DFT results

We ran DFT (PBEsol) on a neutral Zr-site vacancy in CrZrCN in #160 (28-atom simulation cell, with respect to the elemental phases) (remark: not the ground state) and found that its formation energy is 4.99 eV.

We ran hybrid DFT (HSE06) on In2GaAlAs4 in #115 and found that its calculated widest gap near the Fermi level is 1.036 eV and its calculated gap between filled and empty levels is 1.036 eV.

When a neutral Ga vacancy (site 2 of 2) in In2GaN3 in R3 (24-atom cell, from the pure elements) is calculated with vdW-DF-cx (remark: doubtful: it includes the strain energy of another functional's geometry), the formation energy is 7.58 eV.

When Pd3Sn(100) in #139 (4.1 Å thick layer) is calculated with DFT (r2SCAN), the density of states within about 0.2 eV of the Fermi level is 0.523 states/eV per atom.

When ZrV3Mo2Ge4 in #38 is calculated with PET-OMat-S (machine-learned potential), the shear modulus (Hill average) is 72.12 GPa, the Young's modulus (Hill average) is 188.3 GPa, the highest zone-centre vibration of the computed cell is 306.7 cm⁻¹, the energy of mixing from V2MoGe2 and Zr2MoGe2 in the P4/mbm structure is 36.63 meV/atom, the Poisson's ratio (Hill average) is 0.305 and the longitudinal speed of sound in a polycrystal is 5.764 km/s.

When the (100) surface of BaPt4Si4 in I4/m (12.7 Å film) is calculated with hybrid DFT (HSE06) (remark: doubtful), the density of states within about 0.2 eV of the Fermi level is 0.249 states/eV per atom.

We ran DFT (PBEsol) on CuIrS2 in P2/m and found that its volume is 16.5 Å³/atom.

When CdZn4Se2Te3(11-20) in #160 (4.2 Å thick layer) is calculated with hybrid DFT (HSE06), the surface energy is 0.17 J/m2.

When Y incorporated on the Ti sublattice in TiN (on 1 of 16 sublattice sites) is calculated with DFT (PBEsol) (remark: doubtful), the substitution energy is 1.49 eV.

When Ba4MgIn in #123 is calculated with hybrid DFT (HSE06) (remark: doubtful), the density of states within about 0.2 eV of the Fermi level is 0.657 states/eV per atom.

When SnGeSi6 in #38 is calculated with DFT (r2SCAN), the lattice constant a is 3.960 Å, the lattice constant b is 7.944 Å and the lattice constant c is 11.23 Å.

When AlIn2N2Sb in Cm is calculated with DFT (PBEsol), the volume is 18.5 Å³/atom.